Simulation summary

WC run on BaTaO3 (barium tantalum oxide) in Pm-3m finished: cell volume per atom = 14 Å³/atom
PBE+D3 run on beta-Ge3N4 in P63/m, (0001) surface, 6.2 Å film finished: surface energy = 2.0 J/m2
DFT-HSE06 run on BiSb3Te6 in Pm, free-standing 2D crystal, number of layers: 1 finished: CBM depth below vacuum = 4.1 eV
WC run on lithium manganese dioxide (LiMnO2) in Fddd, neutral interstitial H atom (H_i), simulation box of 32 atoms finished: total spin moment ms of the cell = 1 μ_B, maximum local spin moment = 4.222 μ_B
DFT-PBE run on Ir-Pd compound Ir3Pd in Pm-3m finished: compression modulus = 299 GPa
MACE-MPA-0 (machine-learned potential) run on CoPI in Pca21 (remark: doubtful: it includes the strain energy of another functional's geometry) finished: formation enthalpy = -0.1 eV per atom
r2SCAN+D4 run on wurtzite aluminium phosphide, (10-10) face, film thickness 6.7 Å finished: surface energy = 1.0 J/m2
DFT-PBE run on GaMo2C MAX phase, neutral antisite Mo on the Ga sublattice (Mo_Ga), simulation box of 32 atoms finished: DOS within ~0.4 eV of EF = 0.642 states/eV per atom
WC run on indium(III) phosphide (InP) finished: average electron effective mass = 0.04 m0; vs expt.: electron mass 0.077 m_e (zincblende, 300 K)
DFT-PBEsol run on Ga4P2AsSb in Cm, (010) face, film thickness 8.0 Å finished: CBM depth below vacuum = 4.1 eV
DFT-PBE run on manganese dibromide (MnBr2), Li substitutional on Mn (Li_Mn) in a sheet, with 8.33% lithium finished: total spin moment ms of the cell = 54 μ_B, maximum local spin moment = 4.386 μ_B
MACE-MPA-0+D3(BJ) (machine-learned potential) run on InBi4SbTe9 in Cm, free-standing 2D crystal, number of layers: 1 finished: formation enthalpy = -0.1 eV per atom
HSE06@PBE run on rutile stannic oxide in P42/mnm, (001) face, film thickness 4.8 Å finished: CBM depth below vacuum = 5.6 eV; vs expt.: SnO2 (P42/mnm): electron affinity 4.8 eV
DFT-PBEsol run on YCuAs2 (yttrium copper arsenide) in P4/nmm, Zn substitutional on As (Zn_As) (8-fold site), 1 of 16 replaced finished: DOS within ~0.4 eV of EF = 0.219 states/eV per atom
DFT-PBE run on NaCl-type potassium iodide, Te substitutional on I (Te_I), 1 of 16 replaced finished: total spin moment ms of the cell = 0.998 μ_B, maximum local spin moment = 0.410 μ_B
DFT-PBE run on thortveitite (Sc2Si2O7) in C2/m finished: compression modulus = 158 GPa
PBE0 run on Sn2Ge4SeSTe4 in Pm (remark: doubtful: it includes the strain energy of another functional's geometry) finished: energy relative to the composition-weighted average of SnGe2SeTe2 and SnGe2STe2 in their P3m1 forms = 0.504 meV/atom
MACE-MPA-0+D3(BJ) (machine-learned potential) run on TaSbO5 in Amm2, neutral Ta-site vacancy (V_Ta), 28-atom supercell, referenced to the pure elements finished: formation energy E_f = 17.0 eV
PBE+D4 run on covellite CuS in P63/mmc, neutral S vacancy (5-fold site), 36-atom cell finished: DOS within ~0.4 eV of EF = 0.372 states/eV per atom
PBE+D3(BJ) run on MoReS4 (molybdenum rhenium sulfide) in Pmma, free-standing 2D crystal, number of layers: 1 finished: formation enthalpy = -0.6 eV per atom
SevenNet-0+D3(BJ) (machine-learned potential) run on zirconium nitride fluoride (ZrNF) in F-43m finished: formation enthalpy = -2.3 eV per atom
PET-OMAD-S (machine-learned potential) run on ordered Ge0.2Si0.8 in Cm, P substitutional on Si (P_Si) (site 6 of 8), 1 of 24 replaced finished: substitutional energy = 0.2 eV
DFT (LDA) run on Ga2NAs in P3m1, (11-20) face, film thickness 5.4 Å finished: E_vac − E_VBM = 5.2 eV
DFT-r2SCAN run on Nb3Te4 in P63/m, (0001) surface, 5.5 Å film (remark: doubtful: it includes the strain energy of another functional's geometry) finished: surface energy = 0.7 J/m2